compound	space group	case	method	remark	result
GaIn₄As₄N	I4/m, No. 87	-	DFT (r2SCAN)	-	DOS near EF (about ±0.4 eV) 0.369 states/eV per atom
CuYSi	P6₃/mmc, No. 194	aluminum-on-silicon substitution, sublattice concentration 1/8	DFT (PBEsol)	-	DOS near EF (about ±0.4 eV) 0.467 states/eV per atom
NbRhNi4	F-43m	neutral Rh-on-Nb antisite, 24-atom cell	DFT-LDA	-	DOS near EF (about ±0.4 eV) 1.403 states/eV per atom; net spin magnetisation per cell 0.013 μB; largest local magnetic moment (spin contribution) 0.003 μB
Ru₃Ta₂La	P4/mmm, No. 123	neutral ruthenium-on-tantalum antisite defect, cell size N_atoms = 24	hybrid DFT (HSE06)	-	DOS near EF (about ±0.4 eV) 0.479 states/eV per atom
CuI3	P-1	neutral I vacancy (site 3 of 3), 32-atom cell	DFT (PBEsol)	-	DOS near EF (about ±0.4 eV) 0.600 states/eV per atom
padmaite (BiPdSe)	-	nickel-on-palladium substitution, sublattice concentration 1/8	DFT (PBEsol)	-	DOS near EF (about ±0.4 eV) 0.429 states/eV per atom
AgPd₂Sc₂	P4/mbm, No. 127	zinc-on-palladium substitution, sublattice concentration 1/12	DFT-LDA	-	DOS near EF (about ±0.4 eV) 0.697 states/eV per atom
PtNiTi₄	P4/mmm, No. 123	-	DFT (PBEsol)	-	DOS near EF (about ±0.4 eV) 0.822 states/eV per atom; modulus of rigidity (Hill average) 69.45 GPa; Hill Young's modulus EH 182.6 GPa; second-order elastic constant C11 251.4 GPa; second-order elastic constant C12 120.2 GPa; second-order elastic constant C13 132.5 GPa
Sn₂Fe	I4/mcm, No. 140	niobium-on-iron substitution, sublattice concentration 1/8	hybrid DFT (HSE06)	not the ground state	DOS near EF (about ±0.4 eV) 0.332 states/eV per atom; degree of spin polarisation around EF 1.34 %; net spin magnetisation per cell 16.89 μB; largest local magnetic moment (spin contribution) 2.933 μB
Rh₄Ge₃Si	Pm, No. 6	-	hybrid DFT (HSE06)	-	DOS near EF (about ±0.4 eV) 0.275 states/eV per atom
Pd₅VAs	P4/mmm, No. 123	silver-on-palladium substitution (11-fold site), sublattice concentration 1/20	DFT (PBEsol)	-	DOS near EF (about ±0.4 eV) 0.799 states/eV per atom; degree of spin polarisation around EF 60.29 %; net spin magnetisation per cell 7.492 μB; largest local magnetic moment (spin contribution) 1.687 μB
Al₃InZn₄Sr₂	C222, No. 21	lithium-on-zinc substitution (site 2 of 3), sublattice concentration 1/12	DFT (PBEsol)	-	DOS near EF (about ±0.4 eV) 0.401 states/eV per atom